GaAl3P3As, (11-20) surface slab, around 10 Å in thickness, indices relative to the ordered structure's axes, outermost As exchanged for Sb | HISS+SOC | EA 3.70 eV
Cs2NbSeCl5 (space group I4mm), (100) surface, 7.3 Å film | DFT-LDA | EA 4.62 eV
CaMgGe(100) (space group Pnma, no. 62), thickness t = 18.5 Å | HSE06 hybrid DFT | EA 1.80 eV
Sn4TeS7 (space group P3m1), sheet, 2 layers | rVV10 (remark: doubtful) | EA 5.93 eV
Hg3Zn2Te5(100) (space group I-4m2, no. 119), thickness t = 8.9 Å | DFT (PBEsol) | EA 4.06 eV
SrO3(100) (space group Aea2, no. 41), thickness t = 14.7 Å | DFT (PBEsol) | EA 1.85 eV
InGa2AsSb2(100) (space group Imm2, no. 44), thickness t = 8.6 Å | HISS | EA 3.76 eV
Mo5S6Se4 (space group Cm), sheet, 1 layer | rVV10 | EA 4.27 eV